DFT results

r2SCAN predicts that Ag replacing Mg (Ag_{Mg}) (6-fold site) in Mo3Mg2O8 in P6_3mc (1/4 substitution) (remark: doubtful: a label or description may not fit the structure that was computed) has an energy of substitution of 5.75 eV.

r2SCAN-L predicts that Sn substituting for Ga in TiIr2Ga in P4/mmm (1 in 8) (remark: doubtful: it includes the strain energy of another functional's geometry) has an energy of substitution of 1.13 eV.

r2SCAN+rVV10 predicts that Mn replacing Ni (Mn_{Ni}) in A15 NiV3 (1/8 substitution) has an energy of substitution of 0.11 eV.

HSE06+D3(BJ) gives F replacing S (F_{S}) (site 3 of 6) in SnTaHfS6 in P3m1 (1/24 substitution) an energy of substitution of -1.23 eV.

PBEsol gives Na replacing Ag (Na_{Ag}) in chalcopyrite silver aluminum sulfide (1/10 substitution) an energy of substitution of -1.65 eV.

PBEsol gives Te replacing Se (Te_{Se}) (next to 3 Cd and 1 Mg) in ZnCd6MgSe8 in P-42m (1/16 substitution) an energy of substitution of 0.58 eV.

OFR2 predicts that In replacing Au (In_{Au}) (next to 4 Au and 8 Pd) in Au3Pd4Ti in C2/m (1/12 substitution) (remark: doubtful: it includes the strain energy of another functional's geometry) has an energy of substitution of -1.18 eV.

PBEsol gives Ni replacing Cu (Ni_{Cu}) in CuAg3 in P-6m2 (1/9 substitution) (remark: doubtful) an energy of substitution of 0.18 eV.

r2SCAN predicts that Ru replacing Fe (Ru_{Fe}) in PtFeZr2Sb2 in I-42d (1/4 substitution) has an energy of substitution of -1.16 eV.

r2SCAN+SOC gives S replacing Se (S_{Se}) (site 2 of 8) in V9Se8 in P1 (1/16 substitution) (remark: doubtful: it includes the strain energy of another functional's geometry) an energy of substitution of -0.70 eV.

r2SCAN+D3(BJ) gives Sb replacing Ge (Sb_{Ge}) in AgPdSrGe2 in I-4m2 (1/10 substitution) an energy of substitution of -0.34 eV.

r2SCAN predicts that Nb replacing Zr (Nb_{Zr}) (site 3 of 3) in In6Zr5Hf in Immm (1/15 substitution) has an energy of substitution of 0.79 eV.

r2SCAN predicts that Te replacing Se (Te_{Se}) in AuCo2Se4 in I4_1/amd (1/16 substitution) has an energy of substitution of 0.35 eV.

PBEsol predicts that Cl replacing S (Cl_{S}) in a sheet of MoSSe (1/12 substitution) (remark: doubtful) has an energy of substitution of 1.15 eV.

LDA predicts that Ge replacing As (Ge_{As}) in InB2P2As in P3m1 (1/4 substitution) (remark: doubtful: it includes the strain energy of another functional's geometry) has an energy of substitution of -0.10 eV.

r2SCAN gives Sn replacing Al (Sn_{Al}) in AlSm3C in Pm-3m (1/8 substitution) an energy of substitution of -1.85 eV.

optPBE-vdW gives Pd replacing Au (Pd_{Au}) (13-fold site) in Au4Ni3 in I4/mmm (1/20 substitution) (remark: doubtful: it includes the strain energy of another functional's geometry) an energy of substitution of -0.19 eV.

BEEF-vdW predicts that Au replacing Pt (Au_{Pt}) in fluorite-type Sn2Pt (1/8 substitution) has an energy of substitution of 1.05 eV.

PET-OMat-S (machine-learned potential) gives N replacing Si (N_{Si}) (site 1 of 4) in Ge3Si in P3m1 (1/12 substitution) an energy of substitution of 1.93 eV.

r2SCAN+D4 predicts that Cl replacing O (Cl_{O}) (site 3 of 4) in GaIn3Cu4O8 in P2/m (1/16 substitution) (remark: doubtful: it includes the strain energy of another functional's geometry) has an energy of substitution of 3.26 eV.

optPBE-vdW predicts that Sc replacing Ni (Sc_{Ni}) in L12 Ni3Pt in Pm-3m (1/24 substitution) (remark: doubtful: it includes the strain energy of another functional's geometry) has an energy of substitution of -2.04 eV.

vdW-DF2 gives K replacing Sr (K_{Sr}) (11-fold site) in Bi2PtSr6 in P-62m (1/18 substitution) (remark: doubtful: it includes the strain energy of another functional's geometry) an energy of substitution of 0.24 eV.

r2SCAN+rVV10 predicts that Tl replacing Al (Tl_{Al}) in AlTi3C in R-3m (1/7 substitution) has an energy of substitution of 0.49 eV.

rSCAN predicts that Pb replacing Si (Pb_{Si}) (site 3 of 3) in beta′-Mg9Si5 (1/10 substitution) (remark: doubtful: it includes the strain energy of another functional's geometry) has an energy of substitution of 0.26 eV.